First-principles data

α-GeTe [No. 160] by PBEsol -> theoretical smallest direct gap 0.492 eV
MnSiO4 [Cmmm], +1% biaxial strain in the (001) plane, other dimensions held by PBE -> theoretical band-gap energy 0.50 eV
As₃HgNaO₆ [No. 146] by PBEsol (remark: doubtful) -> m_h* (harmonic average over directions) 1.038 m₀
AgAlTe₂ [No. 6] by PET-MAD-S 1.6 (machine-learned potential) -> heat of formation -0.07 eV/atom
H₄Li₂Pd [No. 139] by PBE (remark: doubtful) -> m_h* (harmonic average over directions) 1.283 m₀
AgLi₃ [No. 194] by PBE+D3(BJ) -> volume per atom 15.6 Å3/atom
O₅SnW [No. 31], uniaxial strain ∥ [100]: +1.5% by PBE -> lattice parameter a 3.874 angstrom, b-axis lattice constant 3.892 angstrom, unit-cell parameter c 13.53 angstrom, density 6.227 g/cm^3, average nearest-neighbour interatomic distance 1.901 angstrom, shortest bond length from Sn to its first coordination sphere 1.952 angstrom
TiCoNiSi6 [P3m1], -1% uniaxial strain along [11-20] by PBE -> volume per atom 14.2 Å3/atom
RuSi₂VZr [No. 119] by SevenNet-0 (machine-learned potential) -> shear modulus (VRH average) 28.70 GPa, aggregate Young's modulus Y (VRH) 81.76 GPa, elastic modulus C11 183.4 GPa, elastic modulus C12 175.9 GPa, elastic modulus C13 162.1 GPa, elastic modulus C33 270.4 GPa
InS₃Sb [No. 160] by PET-OMAD-S+D3(BJ) (machine-learned potential) -> volume per atom 21.5 Å3/atom
S₆TiZr₂, free-standing 2D crystal, uniaxial strain ε_yy = +1.2%, y in-plane and ⊥ shortest lattice vector by PBEsol -> EA 5.61 eV
β-quartz GeO₂ [No. 180] by PBEsol (remark: doubtful) -> m_h* (harmonic average over directions) 3.479 m₀
cubic CsF₃Pb by rSCAN -> theoretical band-gap energy 3.35 eV
ordered CaZr₀.₅Ti₀.₅O₃ [No. 123] by PBE (remark: doubtful) -> m_h* (harmonic average over directions) 1.316 m₀
ordered W₀.₇₅Mo₀.₂₅O₃ [No. 8], uniaxial strain ∥ [100]: -2.4% by PBEsol -> volume per atom 13.9 Å3/atom
Hf2TiMoSi4 [Pmmm] by PBE -> density of states within about 0.2 eV of the Fermi energy 0.607 states/eV per atom
GaSb [No. 119] by LDA -> density of states within about 0.2 eV of the Fermi energy 0.375 states/eV per atom, average band velocity magnitude at E_F 12.35 10⁵ m/s
ordered GaTe₀.₂₅Se₀.₂₅S₀.₅ [No. 156] by r2SCAN+D4 -> theoretical band-gap energy 0.45 eV
Al₅InN₆ [No. 157] by PBEsol+D3(BJ) -> volume per atom 11.0 Å3/atom
ordered La₄N₂S₁.₅Se₁.₅ [No. 6] by PBEsol -> electron effective mass m* 0.87 m₀
NbTi [No. 65] by PBE -> DOS at the Fermi level 1.755 states/eV per atom, average band velocity magnitude at E_F 3.464 10⁵ m/s, shear modulus (VRH average) 36.35 GPa, aggregate Young's modulus Y (VRH) 100.2 GPa, total-energy difference E − E_Pmmn -58.97 meV per atom, ν (Hill average) 0.379; vs lab value: Ti0.5Nb0.5 (alloy, β, Im-3m): Young's modulus 85 GPa (polycrystal, annealed 800 °C, water quenched)
CO₂Ti₂ [No. 119], uniaxial strain ∥ [100]: +1% by PBEsol -> volume per atom 12.6 Å3/atom
Pb4CdSeTe4 [R3m] by PBE -> theoretical band-gap energy 0.71 eV
NaHgP [P4/nmm] by PBE -> bulk elastic modulus 41 GPa
Rb2PdF6 [Fm-3m], -3% biaxial strain in the (001) plane by PBEsol -> static dielectric constant ε_0 5.4
Cu6Ir3Pt [P-6m2], at 8 GPa by r2SCAN+SOC -> theoretical band-gap energy 0.00 eV
AuIn₂Sn₂ [No. 41], +3% equibiaxial strain in (001) by PBEsol -> average in-plane normal stress (+ tensile, − compressive) 0.792 GPa
ordered In₀.₅Ga₀.₅Se [No. 160] by MACE-MPA-0+D3(BJ) (machine-learned potential) -> volume per atom 27.1 Å3/atom
H₆LiPbTi [No. 216], -2% equibiaxial strain in (001) by PBE -> volume per atom 11.3 Å3/atom
Co₆Ge₅SiTi [No. 183], uniaxial strain ∥ [0001]: +1.5% by PBEsol -> lattice parameter a 4.904 angstrom, unit-cell parameter c 7.730 angstrom, density 8.175 g/cm^3, average nearest-neighbour interatomic distance 2.426 angstrom, shortest bond length from Si to its first coordination sphere 2.525 angstrom, largest Si–ligand distance in the first coordination shell 2.570 angstrom
ZrNbF6 [Fm-3m] by HSE06 -> theoretical band-gap energy 0.00 eV
Ga₆HfMn₆ [No. 191] by PBEsol -> density of states within about 0.4 eV of the Fermi energy 0.954 states/eV per atom, spin polarization ratio near the Fermi energy 38.73 %, maximum local spin moment 1.397 μ_B